{"compound": "VCoSi", "space_group": "Pnma", "method": "DFT-LDA", "density of states within about 0.4 eV of the Fermi level [states/eV per atom]": 0.768}